Computed values

## hexagonal TlNiBr3 (space group P63/mmc, No. 194)
r2SCAN+rVV10 results
highest magnetic moment on any atom: 1.46 Bohr magnetons
spontaneous magnetization: 0.00 T
energy of the lowest non-ferromagnetic order relative to the ferromagnetic state: -146 meV per magnetic atom

## KNa2Zn3Sb3 (space group P-62m)
HSEsol results
calculated minimum direct energy gap: 1.04 eV
volumetric mass density: 4.20 g cm⁻³
energy relative to competing phases: 52 meV per atom